DFT results

one Nb atom on free-standing pristine monolayer 1T-TiS2 was studied in r2SCAN+rVV10 (remark: not checked against measurements; a trap on the path costs more to leave), where its barrier to pass through the sheet from where it lands equals 1.20 eV.
Within RPBE on r2SCAN+rVV10 geometries, free-standing monolayer h-BN with a four-atom hole (one N and its three neighbours) whose 6 rim atoms each carry one H, plus one adsorbed Mn atom (remark: not checked against measurements) is found to have a barrier to pass through the sheet from where it lands of 1.31 eV.
Within r2SCAN+rVV10, one Ag adatom on freestanding perfect 1H-MoS₂ monolayer with the in-plane lattice expanded by 4% biaxially (remark: not checked against measurements) is found to have a barrier to pass through the sheet from where it lands of 3.44 eV.
one Cs atom on free-standing monolayer graphene with a V2 defect singly H-terminated at all 4 rim sites was studied in HSE06+rVV10 on r2SCAN+rVV10 geometries (remark: not checked against measurements), where its barrier to pass through the sheet from where it lands equals 8.27 eV.
single Bi atom on S-deficient freestanding monolayer 1T-SnS₂, with a closest pair of S atoms removed from the top and bottom surfaces was studied in r2SCAN+rVV10 (remark: not checked against measurements), where its barrier to pass through the sheet from where it lands equals 1.92 eV and its barrier to pass through the sheet from its deepest site equals 2.07 eV.
Within rev-vdW-DF2 on r2SCAN+rVV10 geometries, one Sb atom on free-standing monolayer 1T-HfSe2 with one Se vacancy in the upper face (remark: not checked against measurements; may not be converged) is found to have a barrier to pass through the sheet from where it lands (from above) of 3.52 eV and a barrier to pass through the sheet from where it lands (from below) of 1.11 eV.
one Ti atom on free-standing monolayer 1H-MoS2 with O in place of both S atoms of one column was studied in HSE06+rVV10 on r2SCAN+rVV10 geometries (remark: not checked against measurements; a trap on the path costs more to leave; assumes that the spin changes freely), where its barrier to pass through the sheet from where it lands equals 1.80 eV.
Within RPBE on r2SCAN+rVV10 geometries, one Mo atom on free-standing monolayer 1T-PtS2 with two S vacancies, one in each face and as close as they can be (remark: not checked against measurements; the empty opening is metastable; a trap on the path costs more to leave; assumes that the spin changes freely; leaving the opening costs more) is found to have a barrier to pass through the sheet from where it lands of 1.21 eV.
Ca single atom + V_Se(top) in free-standing GaSe monolayer was studied in r2SCAN+rVV10 (remark: not checked against measurements; from below, a trap on the path costs more to leave), where its barrier to pass through the sheet from where it lands (from above) equals 1.33 eV and its barrier to pass through the sheet from where it lands (from below) equals 0.98 eV.
Within HSE06+rVV10 on r2SCAN+rVV10 geometries, a single W atom on free-standing graphene with a divacancy co-doped by N and O alternating over its 4 rim sites (remark: not checked against measurements; a trap on the path costs more to leave; assumes that the spin changes freely; leaving the opening costs more) is found to have a barrier to pass through the sheet from where it lands of 2.34 eV.
Within rev-vdW-DF2, 1H-TaS₂ monolayer, free-standing, with one top-side S point vacancy and one Al atom (remark: not checked against measurements) is found to have a barrier to pass through the sheet from where it lands (from above) of 2.99 eV and a barrier to pass through the sheet from where it lands (from below) of 2.74 eV.
single Cu atom on freestanding pristine monolayer 1T-TiS₂ was studied in RPBE on r2SCAN+rVV10 geometries (remark: not checked against measurements), where its barrier to pass through the sheet from where it lands equals 2.01 eV.